Simulation summary

Compound  Case  Theory  Hirshfeld spin population per terminal O on the central Mo  Lowest spin population on an individual chlorine atom from Hirshfeld analysis  Highest Hirshfeld spin population among the chlorine atoms  Hirshfeld spin population on the aqua ligand
gaseous MoO2Cl2(OH2)⁺  doublet, cation of: aquadichlorodioxomolybdenum  ωB97X-D3(BJ)  0  0.49  0.51  0.0